DFT results

Task: estimate the r2SCAN+rVV10 result for a single F atom adsorbed on Rh(100) (remark: this method missed its lab check on barriers; the program warned about an electronic state).
Answer: hopping barrier along the easiest diffusion direction 0.150 eV

Q: What does DFT (PBEsol) give for a single Mo adatom on Cu(100) with W in a quarter of its top layer (remark: not checked against measurements; a lower route may have been missed; a lower site may have been missed; the adatom is metastable, as it's lower once it enters or rearranges the surface; it may sink or react before it hops; the adatom is partly embedded, or the surface buckles under it; probably depends on the cell's size; the added element's arrangement is assumed)?
A: The hopping barrier along the easiest diffusion direction is 0.692 eV.

Task: estimate the RPBE result for an isolated Mo atom adsorbed on Ir(111) covered by two pseudomorphic Cu overlayers (remark: not checked against measurements; the adatom is metastable, as it's lower once it enters or rearranges the surface; functionals disagree on its spin; the added element's arrangement is assumed).
Answer: hopping barrier along the easiest diffusion direction 0.005 eV

Q: What does r2SCAN+rVV10 give for a single Ir adatom on monolayer 1T-HfSe2 (remark: this method missed its lab check on barriers; may depend on the cell and k-mesh)?
A: The hopping barrier along the easiest diffusion direction is 0.414 eV.

Q: What does DFT (PBEsol) give for a single Ag atom adsorbed on Re(0001) (remark: the same calculation in r2SCAN+rVV10 missed its lab check on barriers)?
A: The hopping barrier along the easiest diffusion direction is 0.124 eV.

Q: What does rev-vdW-DF2 give for atomic Cl on a single ZrS$_{2}$ sheet (1T polytype, isolated adatom) (remark: the same calculation in r2SCAN+rVV10 missed its lab check on barriers)?
A: The hopping barrier along the easiest diffusion direction is 0.362 eV.

Q: What does r2SCAN+rVV10 give for a lone hafnium adatom on monolayer WS$_{2}$ (remark: this method missed its lab check on barriers; the adatom is metastable, as it's lower once it enters or rearranges the surface; functionals disagree on its spin)?
A: The hopping barrier along the easiest diffusion direction is 0.689 eV.

Task: estimate the DFT (PBEsol) result for a single Ga atom adsorbed on Al(111) (remark: the same calculation in r2SCAN+rVV10 missed its lab check on barriers).
Answer: hopping barrier along the easiest diffusion direction 0.047 eV

Task: estimate the RPBE result for a single Ge atom adsorbed on Pt(111) (remark: the same calculation in r2SCAN+rVV10 missed its lab check on barriers).
Answer: hopping barrier along the easiest diffusion direction 0.231 eV

Q: What does rev-vdW-DF2 give for a single Al adatom on monolayer MoSe2 (remark: the same calculation in r2SCAN+rVV10 missed its lab check on barriers; the program warned about an electronic state)?
A: The hopping barrier along the easiest diffusion direction is 0.200 eV.

Q: What does RPBE give for a single Pd atom adsorbed on Ru(10$\bar{1}$0) (remark: the same calculation in r2SCAN+rVV10 missed its lab check on barriers; the program warned about an electronic state; the slab's magnetism may be an artefact)?
A: The hopping barrier along the easiest diffusion direction is 0.298 eV and the E$_{a}$ for hopping along the second-fastest diffusion direction is 0.975 eV.

Task: estimate the rev-vdW-DF2 result for a Zr adatom on bare InP(110) (remark: the same calculation in r2SCAN+rVV10 missed its lab check on barriers; the adatom is metastable, as it's lower once it enters or rearranges the surface; it may sink or react before it hops; it lies within the top layers, so is no ordinary adatom).
Answer: hopping barrier along the easiest diffusion direction 1.431 eV